First-principles data

## Ru (P63/mmc, #194), Mo-C pair (Mo on Ru's site and interstitial C), 96-atom host supercell
r2SCAN results
remark: not checked against measurements; only an order of magnitude, with no vibrational entropy
equilibrium log₁₀[c_pair/(c1 c2)] in dilute solution at 100 °C (c1 and c2 for unpaired atoms, all concentrations per host atom): 3.6
equilibrium log₁₀[c_pair/(c1 c2)] in dilute solution at 400 °C (c1 and c2 for unpaired atoms, all concentrations per host atom): 2.4